First-principles data

Compound & System & Functional & Remark & Result \\
\hline
slab model of the tetragonal HfO$_2$ (110) surface (P42/nmc, free-standing, 6 cation layers) & orientation referred to a 3.6 Å × 3.6 Å × 5.2 Å cell, 2×1 periodic cell, uncovered faces, symmetry kept fixed & r²SCAN+rVV10 & not checked against measurements; keeps its phase only while its symmetry is held & bond length averaged over cation layer 1 as counted from each of the two surfaces 2.072 Å; bond length averaged over cation layer 2 as counted from each of the two surfaces 2.138 Å; bond length averaged over cation layer 3 as counted from each of the two surfaces 2.141 Å \\
substrate-free ZrO$_2$ film with a thickness of 8 cation layers, cut parallel to the (101) plane of the polar Pca21 crystal & polar along c, added NH$_2$⁻/H⁺ ion pairs at 1 per 37 Å² cell, anion on the positive face and cation on the negative & r²SCAN+rVV10 & not checked against measurements & avg. bond length (cation layer no. 1 from the +P surface) 2.093 Å; avg. bond length (cation layer no. 2 from the +P surface) 2.170 Å; avg. bond length (cation layer no. 3 from the +P surface) 2.157 Å; avg. bond length (cation layer no. 4 from the +P surface) 2.150 Å; avg. bond length (cation layer no. 5 from the +P surface) 2.149 Å; avg. bond length (cation layer no. 6 from the +P surface) 2.148 Å \\
unsupported (010) nanosheet comprising 6 cationic layers of m-Hf$_{0.5}$Zr$_{0.5}$O$_2$ (P21/c) & Hf and Zr occupying alternate planes, O adatoms in a peroxide configuration, 2 per side per 27 Å² surface cell & r²SCAN+rVV10 & not checked against measurements & bond length averaged over cation layer 1 as counted from each of the two surfaces 2.175 Å; bond length averaged over cation layer 2 as counted from each of the two surfaces 2.143 Å; bond length averaged over cation layer 3 as counted from each of the two surfaces 2.128 Å \\